Calculated properties

Calculations on K2MnU2Se6 in C2/m with r²SCAN+rVV10 yield an electrons per atom (filled shells, K 3p) of 6.0, a band centre from the Fermi level (filled shells, K 3p) of -14.47 eV, an electrons per atom (filled shells, Mn 3d) of 5.3, a band centre from the Fermi level (filled shells, Mn 3d) of -3.66 eV, an electrons per atom (filled shells, U 6d) of 2.4 and an electrons per atom (filled shells, U 5f) of 2.9.
With r²SCAN+rVV10, we obtain for Y2ScSe4 in Imma, No. 74 an electrons per atom (filled shells, Y 4d) of 2.0, an electrons per atom (filled shells, Sc 3d) of 1.8, an electrons per atom (filled shells, Se 4p) of 4.7 and a band centre from the Fermi level (filled shells, Se 4p) of -4.00 eV.
With r²SCAN+rVV10, we obtain for Cs2LiAlP2 in Ibam, No. 72 an electrons per atom (filled shells, Cs 5p) of 5.9, a band centre from the valence band top (filled shells, Cs 5p) of -9.49 eV, an electrons per atom (filled shells, Al 3p) of 1.9, an electrons per atom (filled shells, P 3p) of 4.5 and a band centre from the valence band top (filled shells, P 3p) of -1.49 eV.
With r2SCAN, we obtain for Ta2RuB2 in P4/mnc an electrons per atom (filled shells, Ta 5d) of 3.8, a band centre from the Fermi level (filled shells, Ta 5d) of -3.81 eV, an electrons per atom (filled shells, Ru 4d) of 7.1, a band centre from the Fermi level (filled shells, Ru 4d) of -3.61 eV, an electrons per atom (filled shells, B 2p) of 2.6 and a band centre from the Fermi level (filled shells, B 2p) of -4.54 eV.
Calculations on Ba3LaInO6 in R-3c with r2SCAN yield an electrons per atom (filled shells, Ba 5p) of 5.9, a band centre from the valence band top (filled shells, Ba 5p) of -10.71 eV, an electrons per atom (filled shells, La 5d) of 1.3, a band centre from the valence band top (filled shells, La 5d) of -1.88 eV, an electrons per atom (filled shells, La 4f) of 0.3 and a band centre from the valence band top (filled shells, La 4f) of -0.95 eV.
Calculations on CeSeSI2 in C2/m, No. 12 with r²SCAN+rVV10 yield an electrons per atom (filled shells, Ce 5d) of 2.2, an electrons per atom (filled shells, Ce 4f) of 1.1, a band centre from the valence band top (filled shells, Ce 4f) of -0.74 eV, an electrons per atom (filled shells, Se 4p) of 4.0, a band centre from the valence band top (filled shells, Se 4p) of -2.28 eV and an electrons per atom (filled shells, S 3p) of 4.2.
With r2SCAN, we obtain for Pr2MgPdO6 in P21/c an electrons per atom (filled shells, Pr 5d) of 1.2, a band centre from the valence band top (filled shells, Pr 5d) of -2.78 eV, an electrons per atom (filled shells, Pd 4d) of 7.8, a band centre from the valence band top (filled shells, Pd 4d) of -3.70 eV, an electrons per atom (filled shells, O 2p) of 5.0 and a band centre from the valence band top (filled shells, O 2p) of -2.34 eV.
With r²SCAN+rVV10, we obtain for SrLuCuTeSe2 in Cmcm, No. 63 an electrons per atom (filled shells, Lu 5d) of 2.0, an electrons per atom (filled shells, Lu 4f) of 14, a band centre from the valence band top (filled shells, Lu 4f) of -5.32 eV, an electrons per atom (filled shells, Cu 3d) of 9.8, a band centre from the valence band top (filled shells, Cu 3d) of -2.36 eV and an electrons per atom (filled shells, Te 5s) of 1.7.
Calculations on Y2Ga3Al in Cm with r2SCAN yield an electrons per atom (filled shells, Y 4d) of 2.2, a band centre from the Fermi level (filled shells, Y 4d) of -2.02 eV, an electrons per atom (filled shells, Ga 4s) of 1.0, a band centre from the Fermi level (filled shells, Ga 4s) of -6.79 eV, an electrons per atom (filled shells, Ga 4p) of 2.2 and a band centre from the Fermi level (filled shells, Ga 4p) of -2.95 eV.
With r²SCAN+rVV10, we obtain for Ba4La3YTe8 in R-3m, No. 166 an electrons per atom (filled shells, Ba 5p) of 6.0, a band centre from the Fermi level (filled shells, Ba 5p) of -14.65 eV, an electrons per atom (filled shells, La 5d) of 2.2, an electrons per atom (filled shells, La 4f) of 0.2, a band centre from the Fermi level (filled shells, La 4f) of -2.49 eV and an electrons per atom (filled shells, Y 4d) of 2.0.
Calculations on NaLiCeS3 in P21/m, No. 11 with r2SCAN yield an electrons per atom (filled shells, Ce 5d) of 2.2, an electrons per atom (filled shells, Ce 4f) of 1.0, a band centre from the valence band top (filled shells, Ce 4f) of -0.73 eV, an electrons per atom (filled shells, S 3p) of 4.8 and a band centre from the valence band top (filled shells, S 3p) of -1.33 eV.
With r²SCAN+U, we obtain for CuHgPuO5 in C2/c an electrons per atom (filled shells, Cu 3d) of 9.2, a band centre from the valence band top (filled shells, Cu 3d) of -3.96 eV, an electrons per atom (filled shells, Hg 5d) of 9.7, a band centre from the valence band top (filled shells, Hg 5d) of -5.94 eV, an electrons per atom (filled shells, Pu 6d) of 1.6 and a band centre from the valence band top (filled shells, Pu 6d) of -4.10 eV.